DFT results

GeBiSbTe4, 2D slab, under an in-plane biaxial strain of +1% by DFT (PBEsol) (remark: doubtful: the gap is so narrow that the bands may be inverted) -> mean electron effective mass 0.09 m_e
monoclinic Zn2GeSiN4 (Pc, No. 7), ε = -1.5% along [001], all other strain components zero by DFT (PBE) -> mean electron effective mass 0.26 m_e
tetragonal WTeMo2O12 (P4, No. 75), (100)-plane biaxial strain: -0.75% by r2SCAN meta-GGA (remark: doubtful) -> mean electron effective mass 0.26 m_e
α-PbF2 (Pnma, No. 62), (010)-plane biaxial strain: +1% by DFT (PBE) (remark: doubtful) -> mean electron effective mass 0.86 m_e
In2GaAlN4 (P3m1), -1% biaxial strain in the (0001) plane by DFT-LDA -> mean electron effective mass 0.10 m_e
hexagonal BaSr2Cl6 (barium strontium chloride) (P-6, No. 174), (0001)-plane biaxial strain: -3% by BLYP -> mean electron effective mass 0.57 m_e
rhombohedral ZrCs2Br3I3 (R3m, No. 160), (0001) in-plane biaxial strain of +3%, no out-of-plane cell relaxation by r2SCAN meta-GGA (remark: doubtful) -> mean electron effective mass 1.73 m_e
RbKH4N2 (Pm), +0.75% uniaxial strain along [100] by DFT (PBEsol) -> mean electron effective mass 0.40 m_e
monoclinic Sc3In2GaN6 (scandium indium gallium nitride) (C2/m, No. 12) by DFT-LDA -> mean electron effective mass 0.23 m_e
TaSbO5 (Cmcm) by optB86b-vdW+U -> mean electron effective mass 0.43 m_e
Bi2In2SeTe5, sheet by DFT (PBE) (remark: doubtful) -> mean electron effective mass 0.31 m_e
NaBiTe2 (I41/amd) by r2SCAN meta-GGA -> mean electron effective mass 0.07 m_e
InCu7O4 (P2/m), -3% uniaxial strain along [001] by DFT (PBE) -> mean electron effective mass 0.22 m_e
LuAl3O6 (R3) by PBE+D3 -> mean electron effective mass 0.38 m_e
monoclinic ordered GeS0.125Se0.875 (Cm, No. 8), (001) in-plane biaxial strain of +2.4%, no out-of-plane cell relaxation by rev-vdW-DF2 -> mean electron effective mass 0.27 m_e
Al4PAs3 (Amm2) by WC -> mean electron effective mass 0.30 m_e